Computed values

When a random distribution of interstitial oxygen in VSi<sub>2</sub> (vanadium disilicide) in P6<sub>2</sub>22, no. 180 (12.2 per 100 host sites, ferromagnetic initial configuration, static lattice, directionally averaged) is calculated with PBEsol + Kubo-Greenwood (remark: not checked against measurements; the true value may be far higher, owing to localization; the host has few or slow carriers, so it may be off severalfold; the interstitials may not be on their most stable site; another site could change it twofold or more), the spin-resolved residual resistivity for spin aligned with the starting magnetization is 620 μΩ cm and the spin-resolved residual resistivity for spin opposite to the starting magnetization is 610 μΩ cm.
We ran LDA + Kubo-Greenwood on PBEsol geometries on Mo randomly substituted for Si in MoSi<sub>2</sub> (molybdenum disilicide) in I4/mmm, no. 139 (18% of Si sites or 12.2 defects per 100 total sites, initial magnetic moments parallel, no phonons, isotropic average) (remark: the true value may be far higher, owing to localization; the host has few or slow carriers, so it may be off severalfold; run without spin, though such a defect may be magnetic; a cell changed shape, which a film might not allow; relaxed without spin) and found that its spin-resolved residual resistivity for spin aligned with the starting magnetization is 630 μΩ cm and its spin-resolved residual resistivity for spin opposite to the starting magnetization is 630 μΩ cm.